First-principles data

Within r²SCAN+rVV10, wurtzite GaN with Gd on 8.33% of the cation sites ((0001) film at -2% biaxial strain, one quasi-random Ga44Gd4N48 cell) (remark: not checked against measurements) is found to have a longitudinal sound speed along c at open circuit of 7.57 km/s. An O atom (bonded to 1 In and 2 Ga; 3.07 Å from the defect) at interstitial H (charge -1; as H on metal; nearest metals In at 1.8 Å, In at 1.9 Å, Zn at 2.6 Å, Ga at 2.8 Å and In at 3.4 Å) in amorphous InGaZnO4 with a low mass density of 5.24 g cm⁻³ was studied in LAK on r²SCAN geometries (remark: such values missed their lab check; a learned potential made the glass; usually not the lowest form at this charge; includes a lasting rearrangement of the glass; the sign means little, as η is near 1), where its quadrupole coupling C_Q of ¹⁷O equals -4.60 MHz. Sn at the Mo/TiN coincidence phase boundary, (110) plane of Mo against the Ti-terminated (111) plane of TiN (one impurity atom per 0.98 nm², near-coincidence match of 14:13 surface cells, in-plane rotation 0.8°, misfit accommodated by straining TiN 0.2% and -2.7%) was studied in DFT (PBEsol) (remark: not checked against measurements; an idealized interface, with no sites tried inside the TiN), where its segregation energy from a substitutional site in bulk Mo (negative if bound) (most stable site) equals -0.74 eV. The reaction Zn* + 2 F* + NH3(g) → Zn vacancy + ZnF2(NH3)(g) at a top Zn atom (originally bonded to 4 F and 1 O) on fluorinated wurtzite ZnO (10-10) surface with an F coverage of 11.9 nm⁻² (surface area of 1.34 nm² per cell) was studied in r²SCAN+rVV10 (remark: not checked against measurements; the surface is metastable, as it has a lower form), where its overall reaction energy per atom removed equals 1.78 eV. the reaction HF* → F* + H* on Rh(211) was studied in RPBE//rev-vdW-DF2, where its activation barrier from the adsorbed reactant equals 0.59 eV and its energy of the transition state relative to the gas-phase reactant equals 0.50 eV. Within ωB97X-D3(BJ), gaseous CaMe2⁺ (doublet, cation of: dimethylcalcium) is found to have a Hirshfeld charge on the Ca atom of 1.08 e, a least positive Hirshfeld charge on one methyl ligand of -0.30 e, a most positive Hirshfeld charge on one methyl ligand of 0.21 e, a Hirshfeld spin population on the Ca atom of 0.11, a lowest Hirshfeld spin population on one methyl ligand of 0.03 and a highest Hirshfeld spin population on one methyl ligand of 0.86. Within ωB97M-V without VV10//ωB97X-D3(BJ), gaseous TiF2(NH3) (name: amminedifluorotitanium) (remark: not checked against measurements) is found to have a mean static electronic polarizability of 8.00 Å³. Within r2SCAN meta-GGA, a Zn atom (bonded to 4 O at 1.90 to 2.04 Å) (the higher in coupling of 2 such) in a-InGaZnO (In:Ga:Zn = 5:1:6) (pristine, quenched model 4) (remark: such values missed their lab check; a learned potential made the glass) is found to have a quadrupole coupling C_Q of ⁶⁷Zn of 23.0 MHz and a field-gradient asymmetry η of 0.43.